Simulation summary

1. SSc3Se3 [P63/m]: a learned potential, on a structure that the potential relaxed and DFT didn't mean atomic volume of the structure optimised with a machine-learned potential and not with DFT 24.87 Å³/atom, MLIP formation energy (MLIP-relaxed structure, no DFT relaxation) -1.923 eV/atom, MLIP energy above competing phases (MLIP-relaxed structure, no DFT relaxation) 84 meV atom⁻¹